| Formula | Space group | Case | measured | Theory | Remark | Result |
|---|---|---|---|---|---|---|
| Ga5In3As8 | P3m1 | - | - | r²SCANh | - | theoretical minimum direct energy gap 0.713 eV |
| Ta4Ti2ZrHfGe4 | Amm2 | - | - | r2SCAN | - | average distance between Zr and its 5 nearest neighbours 2.753 angstrom |
| LiAsF6 | R-3 | - | - | r2SCAN | - | average volume per atom 11.2 Å^3/atom |
| wurtzite ZnTe | P6_3mc | at 2 GPa | - | r2SCAN | - | relative volume change -3.648 % |
| AlPtRhMn | F-43m | - | - | r²SCAN+rVV10 | - | formation energy -0.90 eV/atom |
| TaSiGe | P4/nmm | - | TaSiGe (phase not stated): band gap = 0 eV (metallic, no gap) | PBEsol | - | theoretical electronic band gap 0.00 eV |
| MoAu6Al | P4/mmm | - | - | PET-OMat-S (machine-learned potential) | not the ground state | formation energy 0.12 eV/atom |
| IrSrLiH6 | F-43m | - | - | r2SCAN | - | formation energy -0.63 eV/atom |
| Ag2RbFrTe2 | P-3m1 | sheared by +3.38% between the [11-20] and [1-100] axes | - | PBEsol | - | strain energy 2.287 meV/atom; shear component of the stress tensor 0.614 GPa |
| Sn4RuIr3La2Ca2 | Fmm2 | - | - | r2SCAN | - | density of states within about 0.4 eV of the Fermi energy 0.542 states/eV per atom; maximum phonon frequency at Γ (simulation cell) 213.6 cm⁻¹; enthalpy of mixing ΔH_mix from the P4mm end members CaLaRu2Sn2 and CaLaIr2Sn2 -4.504 meV/atom |
| Zn4S3Se | Pmm2 | - | - | PBEsol | - | theoretical electronic band gap 1.74 eV |
| In4N2PAs | I-4 | biaxial ε∥ = +1.5%, (001) plane | - | HSEsol | - | theoretical electronic band gap 0.31 eV |
| Ni2S | Cmcm | - | - | HSE06 | - | density of states within about 0.2 eV of the Fermi energy 0.490 states/eV per atom |
| SrBaLi2P2 | Imm2 | - | - | PBEsol | doubtful: differences from other cells or methods may come from unequal k-meshes, smearings or other settings | average linear thermal expansion coefficient at 300 K 13.89 10⁻⁶/K; mean Gruneisen parameter ⟨γ⟩ (300 K) 1.147 |
| Mo3Al2Si4 | C2 | - | - | r2SCAN | - | formation energy -0.44 eV/atom |
| Ga5PAs3Sb | R3m | +2.25% [11-20] uniaxial strain | - | GFN1-xTB (tight binding) | without LO-TO splitting | highest-frequency Γ mode without LO–TO splitting 312 cm⁻¹ |
| Ga4NiMn3Lu2 | C222 | - | - | LDA | not the ground state | density of states within about 0.2 eV of the Fermi energy 0.820 states/eV per atom; spin polarization ratio near the Fermi energy -27.71 %; maximum site-projected spin moment 2.382 Bohr magnetons |
| ZrPt3Si2 | P6/mmm | on the lattice of ZrCo3Si2 | - | r2SCAN | without LO-TO splitting | highest-frequency Γ mode without LO–TO splitting 675 cm⁻¹ |
| InB3AsBi3 | Amm2 | - | - | HSE06 | - | formation energy 0.59 eV/atom |
| Mn3Co | P63/mmc | - | - | r2SCAN | doubtful: a missing or small moment may come from starting with too little spin, or none; without LO-TO splitting | highest-frequency Γ mode without LO–TO splitting 313 cm⁻¹ |
| Cd2GeTe4 | I-4 | - | - | HSE06 | - | density 5.676 g/cc; average nearest-neighbor distance 2.676 angstrom; lattice parameter along the a axis 6.188 angstrom; c 12.34 angstrom; mean Cd-site bond distance (CN = 4) 2.857 angstrom |
| VTiSi2 | Immm | - | - | rev-vdW-DF2 | - | density of states within about 0.2 eV of the Fermi energy 0.595 states/eV per atom; average Fermi velocity 4.243 10⁵ m/s |
| 3R-TaS2 | R3m | +1% biaxial strain in the (0001) plane | - | rev-vdW-DF2 | - | frequency of the lowest Γ-point optical mode (negative values denote imaginary frequencies) 221.7 cm⁻¹ |
| hexagonal InGaO3 | P63/mmc | +0.8% biaxial strain in the (11-20) plane | unstrained InGaO3 (β-Ga2O3 type, C2/m): band gap = 3.3 eV (approximate) | HSE06 | - | theoretical minimum direct energy gap 3.398 eV |